Calculated properties

| compound | space group | case | theory | largest local magnetic moment (spin contribution) [μ_B] |
|---|---|---|---|---|
| tetragonal WBaO4 | - | gadolinium-on-barium substitution (GdBa), 12.5% Gd | r2SCAN meta-GGA | 6.985 |
| monoclinic CuRaB2O5 | C2, no. 5 | - | r2SCAN+rVV10 | 0.678 |